Task: estimate the ωB97X-D3(BJ) result for the gas-phase formation of GeCl(OCH3)3 and HCl from GeCl2(OCH3)2 and CH3OH by protonolysis.
Answer: d(Ge-Cl) for the reacting bond of reactant 1 2.13 Å, Mayer bond index for the Ge-Cl bond that reacts in the first reactant 1.07, Hirshfeld partial charge on the Ge atom of the first reactant 0.54 e, bond distance d(H–O) (reactant 2, reacting bond) 0.96 Å and BO_Mayer(H–O) of the reacting bond in reactant 2 0.98

Task: estimate the ωB97X-D3(BJ) result for the saddle point for the gas-phase GeH3Cl + AlH3 → GeH4 + AlH2Cl ligand-exchange reaction (singlet path).
Answer: distance between the Ge and Cl atoms of the bond being broken 2.46 Å, Mayer bond order of the scissile germanium–chlorine bond 0.49, distance between the Al and H atoms of the bond being broken 1.66 Å, Mayer bond order of the scissile aluminum–hydrogen bond 0.52, interatomic distance R(Ge-H) of the incipient bond 1.86 Å and BO_Mayer(Ge–H) of the forming bond 0.39